With ωB97M-V/SMD//B3LYP-D4, we obtain for the aqueous cleavage of the Si-O bond of SiF3-OSn(OH)3 (a cluster model of a silicate of Sn) by OH⁻ (3 further explicit waters, etchant at 1 mol/L, associative path) (remark: this method missed its lab check; in ωB97M-V/SMD it lies below a neighboring minimum, so is no barrier from that side; includes the metal's uptake of water; the metal may hold too few waters; forms with a further bridge, which can be much lower, were left out) a Gibbs energy of the fourth transition state relative to the separated reactants (H transfer, 25 °C) of -110.0 kJ/mol.
With RPBE on r2SCAN+rVV10 geometries, we obtain for a ferroelectric o-phase (Pca21) Hf₀.₅Zr₀.₅O₂ (001) layer between two grounded Ta-terminated TaN (111) contacts (8 cation planes thick, ordered alloy, rock-salt TaN strained to fit the film, abrupt single-domain model, polarization counted from cubic fluorite, with 1/2 N added for each outermost cation at its top interface, at the bottom electrode) (remark: the same calculation in r2SCAN+rVV10 missed its lab check; an electrode reconstructed; includes any change in the interface's bonding) a change in the electron barrier on polarization switching (pointing away from the electrode minus toward it) of -0.70 eV.
With r2SCAN+rVV10, we obtain for a short-circuited ZrB₂(0001)/Al₀.₇₅Y₀.₂₅N(0001)/ZrB₂(0001) capacitor with a wurtzite film and B-terminated electrodes (8 cation planes thick, ordered alloy with zigzag chains of the rarer cation, AlB2-type ZrB2 strained to fit the film, abrupt single-domain model) (remark: not checked against measurements; the electrode is strained by up to 5.6%) an out-of-plane zero-field polarization of the structure in the film's middle (counted from the layered hexagonal structure) of 119.8 μC/cm², an electric displacement field in the film's middle of 122.6 μC/cm² and an out-of-plane strain in the film's middle (relative to the bulk at the same in-plane lattice) of 0.4 %.
Calculations on the aqueous cleavage of the Si-O bond of SiF3-OHf(OH)3 (a cluster model of a silicate of Hf) by F⁻ (3 further explicit waters, etchant at 1 mol/L, associative path) with r2SCAN-D4/SMD//B3LYP-D4 (remark: this method missed its lab check; includes the metal's uptake of water; the metal may hold too few waters; forms with a further bridge, which can be much lower, were left out) yield a Gibbs energy of the reactant complex relative to the separated reactants (25 °C) of -46.8 kJ/mol, a Gibbs energy of the first transition state relative to the separated reactants (Si-F forms, 25 °C) of -37.9 kJ/mol, a Gibbs energy of the first intermediate relative to the separated reactants (adduct, 25 °C) of -58.8 kJ/mol, a Gibbs energy of the second transition state relative to the separated reactants (2 H transfers, 25 °C) of -28.3 kJ/mol, a Gibbs energy of the second intermediate relative to the separated reactants (adduct, 25 °C) of -39.4 kJ/mol and a Gibbs energy of the third transition state relative to the separated reactants (Si-O forms and H transfer, 25 °C) of -20.5 kJ/mol.
With HSE06 on r2SCAN geometries, we obtain for Be on Al's site at the Al core of the 30° Shockley partial in AlSb (F-43m) (Burgers vector 1/6⟨112⟩, line along ⟨110⟩, glide plane (111), core structure: glide set, with its core atoms paired along the line, one defect per 17.5 Å of line) (remark: the same calculation in r2SCAN missed its lab check in Si; includes the potential of a charged line, which depends on the cell) a binding energy to the dislocation (positive if they attract, Fermi level 0.28 eV above the valence band) of 0.91 eV and a binding energy to the dislocation (positive if they attract, Fermi level 1.35 eV above the valence band) of -0.10 eV.
With r²SCAN, we obtain for a complex of zirconium-site yttrium and an oxygen vacancy (YZr–VO) in zircon-type ZrSiO₄ (charge +1) a Bader charge of O (one atom 4.9 Å from the defect's centre) of -1.47 e, a Bader charge of O (one atom 5.2 Å from the defect's centre) of -1.61 e and a Bader charge of Si (one atom 6.3 Å from the defect's centre) of 3.19 e.
Calculations on a complex of gallium-site magnesium and fluorine in an interstitial position (Mg_Ga–Fᵢ) in wurtzite GaN (P6₃mc, #186) (charge 0, Cs symmetry, local vibrational mode: the 2nd highest of 6, mostly of atoms other than the defect's F and Mg) with PBEsol at r2SCAN's lattice (remark: may lie within the host's longitudinal optical band) yield a harmonic wavenumber of 741 cm-1.
With r²SCAN, we obtain for interstitial B at the Σ5 (210)[001] symmetric tilt grain boundary in CsCl-type NiAl (one B atom per 0.37 nm² of boundary, pulled along its normal at 0 K with the lateral lattice held, 88-site bicrystal 5.7 Å across at its narrowest with boundaries 14 Å apart) (remark: not checked against measurements; too small to tell from the scatter between runs) a change in the ideal tensile strength from the clean boundary's of 1.0 %.
With ωB97M-V/SMD//B3LYP-D4, we obtain for the aqueous cleavage of the Sn-O bond of Sn(OH)-OSnOH (a cluster model of SnO) by HF (3 further explicit waters, etchant at 1 mol/L, a path on which the metal first binds the new group) (remark: this method missed its lab check; the change with temperature is unreliable; rough, as its top isn't a saddle; the metal has fewer neighbors than in many solids, so may react far more easily than its film; the metal may hold too few waters; ωB97M-V's barriers on metals are below measured ones; forms with a further bridge, which can be much lower, were left out) a Gibbs energy barrier at 80 °C (largest rise from the reactants or any minimum reached first) of 32.9 kJ/mol and a log10 of the Eyring rate per bond in s⁻¹ (80 °C, 1 mol/L of etchant) of 8.0.
Calculations on an In atom (bonded to 5 O; 2.55 Å from the defect) at an O vacancy holding one H (charge +1; as H on metal; the missing O was bonded to 3 Ga; nearest metals Ga at 1.6 Å, Ga at 2.8 Å, Ga at 2.9 Å, In at 3.1 Å and Ga at 3.5 Å) in amorphous indium gallium oxide with an atomic In:Ga ratio of 1:2 with LAK on r2SCAN geometries (remark: such values missed their lab check, which had only other elements; a learned potential made the glass) yield a quadrupole coupling C_Q of ¹¹⁵In of 332 MHz.
With ωB97M-V//r2SCAN+rVV10, we obtain for the ligand transfer F* + Zn(C2H5)2 → C2H5* + ZnF(C2H5), which hands C2H5 to a top Al atom (originally bonded to 3 O and 3 F) on fluorinated α-Al2O3(0001), with 15.3 F per nm² (1.37 nm² cell) (remark: not checked against measurements) an adsorption energy before reaction (negative if bound) of -0.43 eV, a reaction energy (from the separated reactants to the separated products) of 1.90 eV, a reaction energy (from the separated reactants to the adsorbed products, before desorption) of 0.89 eV and a desorption energy of the gaseous product of 1.01 eV.
Calculations on tantalum-site phosphorus (PTa) in LiNbO3-type LiTaO₃ with r²SCAN yield a distance from the P atom to its nearest neighbour, O (charge +4) of 1.51 Å, a displacement of the P atom from the lattice site (charge +4) of 0.69 Å, a distance from the P atom to its nearest neighbour, O (charge +2) of 1.52 Å, a displacement of the P atom from the lattice site (charge +2) of 0.70 Å, a distance from the P atom to its nearest neighbour, O (charge 0) of 1.54 Å and a displacement of the P atom from the lattice site (charge 0) of 0.51 Å.
Calculations on a surface O atom (bonded to H and Si, and to Mg of the adsorbate; donating an H bond to O; 0.1 Å below the adsorbate-free surface's top heavy atom) beside intact adsorbed bis(N,N'-diisopropylacetamidinato)magnesium on OH-terminated α-cristobalite SiO₂(101) bearing 4.9 single Si–OH groups per square nanometer (coverage 0.61 per nm²) with HSE06 ΔSCF on r2SCAN+rVV10 geometries (remark: its lab check passed, but had no case like this; at best metastable, as a reacted form is lower) yield a core-level O 1s binding energy (from the vacuum level of the adsorbate-free surface, calibrated to one measured line) of 538.63 eV and a core-level O 1s binding-energy shift (relative to the substrate's own line) of 0.68 eV.
With r²SCAN, we obtain for interstitial H at the interface between SiO₂ and Si₀.₇₅Ge₀.₂₅(110) strained to the Si lattice (9.5 Å into the Si0.75Ge0.25 from interface 2, bonded to 2 Si at charge +1, bonded to 1 Si at charge -1) (remark: one site in one model; a metastable level in HSE06; the same calculation in HSE06 missed its lab check) a transition level above valence band of Si0.75Ge0.25 (+1/0) of 0.45 eV and a transition level above valence band of Si0.75Ge0.25 (0/-1) of 0.10 eV.
With ωB97M-V/SMD//B3LYP-D4, we obtain for the fourth transition state in the aqueous cleavage of the Si-O bond of Si(OH)3-OSi(CH3)3 (a cluster model of a silylated oxide or low-k film) by H3PO4 (3 further explicit waters, etchant at 1 mol/L, associative path; at this point: H transfer) a Si-O Wiberg bond order (bond to the leaving group) of 0.42, an intrinsic atomic orbital charge on the central Si of 1.89 e and an intrinsic atomic orbital charge on the leaving O of -0.83 e.
With RPBE//r2SCAN+rVV10, we obtain for the removal of one surface atom as Ru(g) on Ru(101̄0) slab, initially bare, with N surface coverage of 2.2 atoms per square nanometre (0.92 nm² cell) (remark: not checked against measurements; an upper bound; r2SCAN+rVV10's magnetism here may be an artefact) a removal energy (at the easiest site found, with any ligands taken from the surface) of 6.94 eV.
Calculations on the reaction AlI3* → AlI2* + I* on Al/Rh-terminated RhAl(110) precovered with 3.0 PF3 per nm² (1.01 nm² cell) with rev-vdW-DF2 (remark: this method missed its lab check on clean surfaces' barriers; a bond is so stretched that an adsorbate may be little more than its pieces; an adsorbed state may be short-lived; it may split as it lands; the layer rearranges into a higher form than its reference, and a lower one may exist; no saddle, as the path falls straight to the products) yield an energy of the proposed path's top above the adsorbed reactant of 0.18 eV.
With r2SCAN+rVV10, we obtain for an F atom (in a molecule with no bond to the surface; bonded to Xe; accepting an H bond from O; one of 2 alike) of intact adsorbed XeF2 on a-InGaZnO₄ (6.9 OH/nm²) (coverage 0.86 per nm²) (remark: one small patch, and a learned potential made the glass; the surface is metastable, as it has a lower form; at best metastable, as a reacted form is lower) a bond length F-Xe of 2.00 Å, a hydrogen-bond length from H to its acceptor (accepted from O) of 2.07 Å and a height above the adsorbate-free surface's top heavy atom of 1.1 Å.
Calculations on the elementary step SiH₃N(CH₃)₂* → SiH₂N(CH₃)₂* + H* on the Ni/Si-terminated NiSi(111) surface precovered by 1.9 acac nm⁻² (1.54 nm² cell, acac: acetylacetonate) with harmonic transition-state theory on rev-vdW-DF2 (remark: this method missed its lab check on clean surfaces' barriers; the saddle has no imaginary mode on a rigid slab; may be too fast, as any rise to the separated fragments isn't counted) yield a log10 of the reaction probability per collision from the gas (300 °C, if the layer doesn't block it) of -3.5.
Calculations on O abstraction from HCOOH* to give CHOH* and O* on Mo(321) bearing 1.2 PhEt per nm² (1.67 nm² cell, PhEt: ethylbenzene) with optB88-vdW//rev-vdW-DF2 (remark: not checked against measurements) yield a reaction energy (each species adsorbed separately) of -1.20 eV.
With HSE06 ΔSCF on r2SCAN+rVV10 geometries, we obtain for an Al atom (bonded to 2 C and Cl, and to O of the surface) of intact adsorbed AlMe2Cl on bare monoclinic HfO2(001) (coverage 0.95 per nm²) (remark: its lab check passed, but had no case like this; the surface is metastable, as it has a lower form; its calibration, in a metal, may not carry over; a bond of the surface opens) a core-level Al 2p3/2 binding energy (from the vacuum level of the adsorbate-free surface, calibrated to one measured line) of 78.56 eV.
Calculations on a complex of yttrium-site hafnium and a native oxygen interstitial (Hf_Y–Oᵢ) in cubic Y₂O₃ (Ia3̄, #206) (charge +1, on the Y site with 6 O at 2.25 to 2.33 Å, atom: O with 1 O at 1.49 Å, 1 Hf at 2.13 Å and 2 Y at 2.28 to 2.45 Å, part of the defect) with r2SCAN ΔSCF (remark: such values missed their lab check) yield a core-level O 1s binding-energy shift (relative to the perfect crystal) of 3.23 eV, an initial-state part of the O 1s shift (relative to the perfect crystal) of 3.03 eV and a final-state (screening) part of the O 1s shift (relative to the perfect crystal) of 0.20 eV.
With PBEsol on HSE06 geometries, we obtain for a complex of silicon-site boron and silicon-site magnesium (BSi–MgSi) in beta-Si₃N₄ (charge -2, spin 1/2, about Cs symmetry, nucleus: Si with 4 N at 1.72 to 1.74 Å, 1.74 Å from the atom with the most spin) a net spin on the atom (in its Voronoi cell) of 0.015 electrons.
With PBEsol, we obtain for randomly placed Ni atoms on Cu sites in Cu (Fm-3m) (5.8 per 100 lattice sites) a density of 9.36 g/cm³ and a volume change from the perfect crystal with as many sites (uncertain by 0.5 points or more) of -0.3 %.